bilayer of MoSiGeN4 (N-Si-N-Mo-N-Ge-N from the bottom) on WSi2N4 midway between AbBcBbA BaAcAaB and AbBcBbA CbBaBbC stacking, bottom-up stacking notation, uppercase anions, strained into a commensurate 1×1 cell by rev-vdW-DF2 (remark: not checked against measurements) -> energy relative to the AbBcBbA BaAcAaB stacking 35.26 meV per unit cell, spacing of the atomic planes bounding the van der Waals gap 3.092 Å, electrostatic potential offset between vacuum plateaus (top minus bottom) -568.8 mV
bilayer of MoSiGeN4 (N-Ge-N-Mo-N-Si-N from the bottom) on MoSiGeN4 (N-Si-N-Mo-N-Ge-N from the bottom) midway between AbBcBbA BaAcAaB and AbBcBbA CbBaBbC stacking, stacking sequence read from the bottom up, capital letters denote anions by r2SCAN+rVV10 (remark: not checked against measurements) -> energy relative to the AbBcBbA BaAcAaB stacking 33.89 meV per unit cell, spacing of the atomic planes bounding the van der Waals gap 2.944 Å